At the HISS level, an O vacancy with added N near the interface of amorphous Al2O3 on amorphous InGaZn4O7 (0.1 Å into the amorphous Al2O3 from interface 1) (remark: one site in one model; a nearby site is lower; a lower state of another sort isn't counted; a lower structure may be missing; includes a wider rearrangement of the stack; not checked against measurements) shows a ΔE<sub>pass</sub> relative to N<sub>2</sub> molecules, E<sub>F</sub> at mid-gap of a-InGaZn<sub>4</sub>O<sub>7</sub> (negative = exothermic) of 2.08 eV and an energy change on passivation from NH<sub>3</sub>, evolving 3/2 H<sub>2</sub>, with the Fermi level at midgap of amorphous InGaZn<sub>4</sub>O<sub>7</sub> (exothermic < 0) of 3.30 eV. At the HISS level, N-decorated O vacancy near the interface of amorphous HfO<sub>2</sub> on amorphous In<sub>2</sub>O<sub>3</sub> (1.3 Å deep in a-In<sub>2</sub>O<sub>3</sub>, measured from interface 1) (remark: one site in one model; a nearby site is lower; a lower state of another sort isn't counted; a lower structure may be missing; includes a wider rearrangement of the stack; an unsure charge correction; not checked against measurements) shows a ΔE<sub>pass</sub> relative to N<sub>2</sub> molecules, E<sub>F</sub> at mid-gap of a-In<sub>2</sub>O<sub>3</sub> (negative = exothermic) of -0.61 eV and an energy change on passivation from NH<sub>3</sub>, evolving 3/2 H<sub>2</sub>, with the Fermi level at midgap of amorphous In<sub>2</sub>O<sub>3</sub> (exothermic < 0) of 0.62 eV. According to HISS, an O vacancy with added N near the interface of amorphous Al2O3 on amorphous In3GaZn2O8 (5.2 Å into the amorphous Al2O3 from interface 1) (remark: one site in one model; a nearby site is lower; a lower state of another sort isn't counted; a lower structure may be missing; not checked against measurements) has a ΔE<sub>pass</sub> relative to N<sub>2</sub> molecules, E<sub>F</sub> at mid-gap of a-In<sub>3</sub>GaZn<sub>2</sub>O<sub>8</sub> (negative = exothermic) of 3.10 eV and an energy change on passivation from NH<sub>3</sub>, evolving 3/2 H<sub>2</sub>, with the Fermi level at midgap of amorphous In<sub>3</sub>GaZn<sub>2</sub>O<sub>8</sub> (exothermic < 0) of 4.32 eV. According to HSE, N-decorated O vacancy near the interface of amorphous SiO<sub>2</sub> on amorphous InGaZnO<sub>4</sub> (interface model 2) (0.4 Å deep in a-SiO<sub>2</sub>, measured from interface 1) (remark: one site in one model; includes a wider rearrangement of the stack; not checked against measurements) has a ΔE<sub>pass</sub> relative to N<sub>2</sub> molecules, E<sub>F</sub> at mid-gap of a-InGaZnO<sub>4</sub> (negative = exothermic) of 1.49 eV and an energy change on passivation from NH<sub>3</sub>, evolving 3/2 H<sub>2</sub>, with the Fermi level at midgap of amorphous InGaZnO<sub>4</sub> (exothermic < 0) of 2.60 eV. At the HSE level, an O vacancy with added N near the interface of amorphous Al2O3 on amorphous InGaZnO4 (1.4 Å into the amorphous Al2O3 from interface 2) (remark: one site in one model; a nearby site is lower; a lower state of another sort isn't counted; a lower structure may be missing; includes a wider rearrangement of the stack; not checked against measurements) shows a ΔE<sub>pass</sub> relative to N<sub>2</sub> molecules, E<sub>F</sub> at mid-gap of a-InGaZnO<sub>4</sub> (negative = exothermic) of 3.35 eV and an energy change on passivation from NH<sub>3</sub>, evolving 3/2 H<sub>2</sub>, with the Fermi level at midgap of amorphous InGaZnO<sub>4</sub> (exothermic < 0) of 4.47 eV. At the r²SCAN level, N-decorated O vacancy near the interface of amorphous HfO<sub>2</sub> on amorphous In<sub>3</sub>GaZn<sub>2</sub>O<sub>8</sub> (2.9 Å deep in a-In<sub>3</sub>GaZn<sub>2</sub>O<sub>8</sub>, measured from interface 1) (remark: one site in one model; includes a wider rearrangement of the stack; a lower structure may be missing; not checked against measurements) shows a ΔE<sub>pass</sub> relative to N<sub>2</sub> molecules, E<sub>F</sub> at mid-gap of a-In<sub>3</sub>GaZn<sub>2</sub>O<sub>8</sub> (negative = exothermic) of 3.19 eV and an energy change on passivation from NH<sub>3</sub>, evolving 3/2 H<sub>2</sub>, with the Fermi level at midgap of amorphous In<sub>3</sub>GaZn<sub>2</sub>O<sub>8</sub> (exothermic < 0) of 4.18 eV. At the HSE level, a vacant O site with nitrogen introduced, located close to where amorphous Al<sub>2</sub>O<sub>3</sub> meets the (001) face of bixbyite In<sub>2</sub>O<sub>3</sub> (2.4 Å from interface 1, on the bixbyite In<sub>2</sub>O<sub>3</sub> side) (remark: one site in one model; not checked against measurements) shows a passivation reaction energy with respect to N<sub>2</sub> molecules, with the Fermi level at midgap of bixbyite In<sub>2</sub>O<sub>3</sub> (negative = exothermic) of 3.22 eV and a passivation reaction energy (negative if exothermic) from NH3, releasing 3/2 H2 (Fermi level at mid-gap of bixbyite In2O3) of 4.33 eV. At the r²SCAN level, N-decorated O vacancy near the interface of amorphous Al<sub>2</sub>O<sub>3</sub> on amorphous InGa<sub>3</sub>Zn<sub>2</sub>O<sub>8</sub> (0.8 Å deep in a-InGa<sub>3</sub>Zn<sub>2</sub>O<sub>8</sub>, measured from interface 2) (remark: one site in one model; a lower structure may be missing; not checked against measurements) shows a ΔE<sub>pass</sub> relative to N<sub>2</sub> molecules, E<sub>F</sub> at mid-gap of a-InGa<sub>3</sub>Zn<sub>2</sub>O<sub>8</sub> (negative = exothermic) of 2.92 eV and an energy change on passivation from NH<sub>3</sub>, evolving 3/2 H<sub>2</sub>, with the Fermi level at midgap of amorphous InGa<sub>3</sub>Zn<sub>2</sub>O<sub>8</sub> (exothermic < 0) of 3.91 eV.